compound & symmetry & functional & result \\
\hline
trigonal Ti2Rh3Sn & P-3m1 & r2SCAN & interband ε_2 at 3 eV 23; interband ε_2 at 5 eV 11 \\
tetragonal Pd6Pt2Al & P42/mnm & r2SCAN & EFG V_zz (Al) 0.57 ×10²¹ V/m²; quadrupole asymmetry parameter for aluminum 0.23; Al NQCC (absolute value) 2.04 MHz; frequency of the uppermost Al NQR line 0.604 MHz \\